{"formula": "Mg2CaSb2", "sg": "P-3m1", "xc": "r²SCAN with the gap of HSE06, with independent particles", "largest principal refractive index at 1550 nm": 3.13}